Simulation summary

Crystal & Symmetry & Method & Remark & Result \\
\hline
WSc & #129 & r2SCAN meta-GGA & - & density 9.35 g/cm³; energy above competing phases 60 meV/atom; cohesive energy 5.94 eV/atom; states at Fermi level 0.62 per eV per atom \\
In2O & Ibam & r2SCAN meta-GGA & - & formation energy -0.9 eV/atom \\
AgCu2PO4 & P-1 & r2SCAN+rVV10 & - & volume 12 Å³/atom \\
Ge2ON2 & #9 & HSE06 hybrid DFT & - & calculated least direct gap 3.26 eV; calculated band gap with spin-orbit coupling 3.23 eV \\
Sc2MgNa2Te5 (01-13) surface & #156 & r2SCAN meta-GGA & - & surface energy 0.4 J/m2 \\
MnTi3C2 & #194 & r2SCAN meta-GGA & - & volume 13 Å³/atom \\
Zr2CuN3 & #194 & r2SCAN meta-GGA & - & shear modulus 54 GPa; Young's modulus 148 GPa \\
NiAs-type SnIr (21-30) surface & - & r2SCAN meta-GGA & - & work function 4.6 eV \\
NbMg3O5 & #2 & r2SCAN meta-GGA & - & net magnetic moment 0.0 μB/atom \\
antiperovskite SnCa3O (211) surface & #221 & r2SCAN meta-GGA & - & surface energy 1.0 J/m2 \\
Al4Fe5 & #139 & r2SCAN meta-GGA & - & net magnetic moment 1.4 μB/atom \\
CrV3Zr4As4 (001) surface & #6 & r2SCAN meta-GGA & - & surface energy 2.0 J/m2 \\
BeSrSi (0001) surface & #194 & r2SCAN meta-GGA & - & surface energy 1.2 J/m2 \\
Ti6Ge & #157 & r2SCAN meta-GGA & - & calculated band gap 0.0 eV \\
ZnPtS2 & P2/m & r2SCAN+rVV10 & - & formation energy -0.7 eV/atom \\
Pd2CoTe2 & #72 & r2SCAN meta-GGA & the magnetic order is undecided & net magnetic moment 0.0 μB/atom \\